First-principles data

Task: estimate the MACE-MPA-0 (machine-learned potential) result for tetragonal Fe2Pt3 (I4/mmm).
Answer: E_f -0.22 eV/atom

Q: What does LDA give for tetragonal MoCo (P4/mmm) (-1% biaxial strain in the (001) plane)?
A: The V/N is 12.1 Å³/atom.

Task: estimate the r²SCAN result for tetragonal La2NiO2 (I4/mmm) (remark: doubtful: the cell's symmetry or starting geometry may have kept it from a lower structure).
Answer: lowest optical phonon frequency at Γ (imaginary shown as negative) 97.71 cm-1

Task: estimate the HISS result for orthorhombic MnGa (Cmcm) (+3.6% shear strain between [100] and [010]) (remark: without LO-TO splitting).
Answer: highest Γ-point phonon frequency 222 cm-1

Q: What does r²SCAN give for A-type yttrium oxide (+1.6% biaxial strain in the (0001) plane)?
A: The ε_zz (z normal to the (0001) plane) is -1.775 %.

Q: What does r²SCAN give for rhombohedral Hg2Zn3Se4Te (R3m) (+0.5% biaxial strain in the (0001) plane)?
A: The ε_zz (z normal to the (0001) plane) is -0.361 %.

Task: estimate the HSE06 result for orthorhombic Ga3SbN2 (Cmc21).
Answer: V/N 15.6 Å³/atom

Q: What does PBEsol0 give for rhombohedral In3Ga2P2As3 (R3m)?
A: The V/N is 24.4 Å³/atom.

Task: estimate the r²SCAN result for trigonal SrZrPt2Zn2 (P-3m1).
Answer: phonon contribution to the basal-plane electrical resistivity at 300 K 27.62 μΩ-cm, c-axis ρ_e-ph at 300 K 125.3 μΩ-cm, electron-phonon coupling constant λ 0.708 and mean free path l_e of conduction electrons at 300 K 3.821 nm

Task: estimate the LDA result for Cs2Na2SeTe (P4mm).
Answer: E_f -1.23 eV/atom

Q: What does SevenNet-0 (machine-learned potential) give for orthorhombic BaPdSe (Cmcm)?
A: The V/N is 26.8 Å³/atom.

Task: estimate the HSE06 result for Ag5InF8 (I-4).
Answer: E_f -1.50 eV/atom

Q: What does r²SCAN give for orthorhombic TaW2MoAs4 (Amm2)?
A: The V/N is 16.4 Å³/atom.

Task: estimate the TPSSh result for triclinic Cu2ZnGeTe2Se2 (P1).
Answer: Cu2ZnGeTe4–Cu2ZnGeSe4 mixing energy (I-4 endmembers as reference) 10.59 meV per atom

Task: estimate the r2SCAN+D3(BJ) result for monoclinic NaVOCl4 (C2) (on the lattice of NaTaOCl4).
Answer: lowest optical phonon frequency at Γ (imaginary shown as negative) -34.79 cm-1

Task: estimate the r²SCAN result for orthorhombic Cs2Ni2CoS4 (Fmmm).
Answer: net magnetization 0.11 Bohr magnetons per atom